crystal & case & theory & remark & result \\
\hline
aqueous conversion of [RuF2(OH)2(H2O)2] (octahedral, triplet) to [RuF2(OH)2(H2O)2] (octahedral, singlet) & - & ωB97M-V/SMD//B3LYP-D4 with no outer waters & not checked against measurements & ΔG° at 25 °C 36.7 kJ/mol \\
bare W(110) & reaction Hf(OtBu)4 → Hf(OtBu)3* + OtBu* (Hf(OtBu)4 = tetrakis(tert-butoxo)hafnium) at a full inhibitor layer of pyridine (bound by pyridine → C5H4N* + ½ H2; 4.7 per nm²), less one molecule per cell,, 1.48 nm² cell & rev-vdW-DF2//r2SCAN+rVV10 & not checked against measurements; from a constrained structure, not a true saddle; the inhibitors move aside, over an unknown barrier & apparent activation energy relative to the separated reactants 2.60 eV; transition-state energy relative to the adsorbed state 3.74 eV; change in transition-state energy due to the inhibitor (inhibited − uninhibited, most favorable site on each) 4.83 eV \\